First-principles data

Q: What does DFT (r2SCAN) give for Sr substituting for Ba (SrBa) in orthorhombic BaAg₂Sb₂ [#67] (site fraction 1/6)?
A: The N(E) within ~0.4 eV of E_F is 0.297 states/eV per atom.

Task: estimate the hybrid DFT (HSE06) result for triclinic Hf₃Zr₅N₈ [#2].
Answer: N(E) within ~0.4 eV of E_F 0.264 states/eV per atom

Q: What does r2SCAN+rVV10 give for a neutral vacancy on the Hf sublattice (VHf) (site 2 of 2) in orthorhombic Hf₃Co₂Ni₂Si₅ [#25] (supercell of 24 atoms)?
A: The N(E) within ~0.4 eV of E_F is 0.439 states/eV per atom, the spin polarization around the Fermi energy is 2.04 %, the net μ_spin per cell is 2.749 μ_B and the largest local spin magnetic moment μ_spin is 1.589 μ_B.

Task: estimate the DFT (LDA) result for a neutral Si-on-C antisite defect (SiC) (site 4 of 6) in triclinic Ge₅Si₃C₆ [#1] (supercell of 28 atoms).
Answer: N(E) within ~0.4 eV of E_F 0.102 states/eV per atom

Task: estimate the DFT (r2SCAN) result for monoclinic Sc₂Au₂Zn₃ [#12].
Answer: N(E) within ~0.4 eV of E_F 0.494 states/eV per atom

Q: What does optPBE-vdW give for hexagonal Mg₆In₂Ga [#189] (remark: doubtful)?
A: The N(E) within ~0.4 eV of E_F is 0.324 states/eV per atom.

Q: What does hybrid DFT (HSE06) give for Ta substituting for Zr in L12 ZrAl3 [Pm-3m] (1 in 8)?
A: The N(E) within ~0.4 eV of E_F is 0.386 states/eV per atom.

Task: estimate the r2SCAN+SOC result for trigonal LaPdIn [#157].
Answer: N(E) within ~0.4 eV of E_F 0.656 states/eV per atom

Q: What does hybrid DFT (HSE06) give for a neutral Y-on-Al antisite defect (YAl) (site 2 of 2) in orthorhombic YSc₂RhAl₃Si₂ [#38] (supercell of 36 atoms)?
A: The N(E) within ~0.4 eV of E_F is 0.294 states/eV per atom.

Task: estimate the hybrid DFT (HSE06) result for Cu substituting for Al (CuAl) in Ta₂AlC MAX phase (site fraction 1/8).
Answer: N(E) within ~0.4 eV of E_F 0.274 states/eV per atom

Q: What does hybrid DFT (HSE06) give for a neutral Cu-on-Ca antisite defect (CuCa) in tetragonal Ca₂CuN₂ [#139] (supercell of 25 atoms)?
A: The N(E) within ~0.4 eV of E_F is 0.401 states/eV per atom.

Task: estimate the WC result for monoclinic HfZrTiNi₄As₄ [#6] (remark: doubtful: the average over energy may be far from the value at the Fermi level itself, and can even change the other way).
Answer: N(E) within ~0.4 eV of E_F 0.419 states/eV per atom

Task: estimate the hybrid DFT (HSE06) result for a neutral vacancy on the Mg sublattice (VMg) in tetragonal MgPd₂Cu [#123] (supercell of 32 atoms).
Answer: N(E) within ~0.4 eV of E_F 0.174 states/eV per atom

Task: estimate the r2SCAN+rVV10 result for Sn substituting for Ir (SnIr) in B2 IrAl [#221] (site fraction 1/16).
Answer: N(E) within ~0.4 eV of E_F 0.370 states/eV per atom

Q: What does HISS give for a neutral Au-on-Ca antisite defect (AuCa) in tetragonal Ca₂Pd₃AuGa₄ [#115] (supercell of 30 atoms)?
A: The N(E) within ~0.4 eV of E_F is 0.373 states/eV per atom.

Q: What does optB88-vdW give for a neutral interstitial H atom (Hᵢ) in rhombohedral Ru₃Sn₂S₂ [#166] (supercell of 28 atoms)?
A: The N(E) within ~0.4 eV of E_F is 0.806 states/eV per atom.

Task: estimate the DFT (PBEsol) result for orthorhombic La₂Pd₄ZnAl₃ [#21].
Answer: N(E) within ~0.4 eV of E_F 0.693 states/eV per atom

Task: estimate the DFT (PBEsol) result for Ga substituting for vanadium (Ga_V) in TaV₂ Laves phase [#227] (site fraction 1/16).
Answer: N(E) within ~0.4 eV of E_F 0.977 states/eV per atom

Q: What does DFT (r2SCAN) give for Zr substituting for Sr (ZrSr) in tetragonal Sr₂CaInN [#123] (site fraction 1/16)?
A: The N(E) within ~0.4 eV of E_F is 0.692 states/eV per atom.

Task: estimate the DFT (r2SCAN) result for Zn substituting for Ga (ZnGa) in tetragonal YPt₆Ga [#123] (site fraction 1/4).
Answer: N(E) within ~0.4 eV of E_F 0.598 states/eV per atom

Q: What does hybrid DFT (HSE06) give for Ba substituting for Sr (BaSr) in monoclinic SrCaN₄ [#5] (site fraction 1/4)?
A: The N(E) within ~0.4 eV of E_F is 0.351 states/eV per atom.

Q: What does DFT (PBEsol) give for Y substituting for Ba (YBa) in orthorhombic BaCu₃O₄ [#65] (site fraction 1/4) (remark: doubtful: the moment doesn't fit the electron count, so bands are partly filled on this k-mesh)?
A: The N(E) within ~0.4 eV of E_F is 0.337 states/eV per atom, the spin polarization around the Fermi energy is 0.65 %, the net μ_spin per cell is 1.772 μ_B and the largest local spin magnetic moment μ_spin is 0.227 μ_B.

Task: estimate the TM result for trigonal HfTa₅N₆ [#164].
Answer: N(E) within ~0.4 eV of E_F 0.304 states/eV per atom

Task: estimate the SOGGA result for hexagonal CaPt₂ [#194].
Answer: N(E) within ~0.4 eV of E_F 0.595 states/eV per atom

Task: estimate the DFT (r2SCAN) result for neutral interstitial Zn (Znᵢ) in orthorhombic LaCo₂Zn₅ [#71] (supercell of 32 atoms).
Answer: N(E) within ~0.4 eV of E_F 0.624 states/eV per atom

Task: estimate the DFT (r2SCAN) result for monoclinic La₂Ag₃Cu₂ [#12].
Answer: N(E) within ~0.4 eV of E_F 0.596 states/eV per atom

Q: What does DFT (PBEsol) give for Cu substituting for Mg in MgTi3C [Pm-3m] (1 in 7)?
A: The N(E) within ~0.4 eV of E_F is 0.667 states/eV per atom.

Task: estimate the DFT (LDA) result for Sn substituting for Ru in RuB2 [Pmmn] (1 in 8).
Answer: N(E) within ~0.4 eV of E_F 0.325 states/eV per atom

Task: estimate the DFT (PBEsol) result for Co substituting for Ni (11-fold site) in VNi [Pnma] (1 in 16).
Answer: N(E) within ~0.4 eV of E_F 1.024 states/eV per atom

Task: estimate the DFT (LDA) result for a neutral Rh-on-Sc antisite defect (RhSc) in trigonal Sc₃RhIn₃Sn₂ [#157] (supercell of 27 atoms).
Answer: N(E) within ~0.4 eV of E_F 0.445 states/eV per atom

Q: What does HISS give for As substituting for Ga in Ti2GaC MAX phase [P63/mmc] (1 in 8)?
A: The N(E) within ~0.4 eV of E_F is 0.238 states/eV per atom.

Q: What does r2SCAN+rVV10 give for a neutral vacancy on the Nb sublattice (VNb) in tetragonal Nb₂PtNi [#139] (supercell of 36 atoms)?
A: The N(E) within ~0.4 eV of E_F is 0.762 states/eV per atom.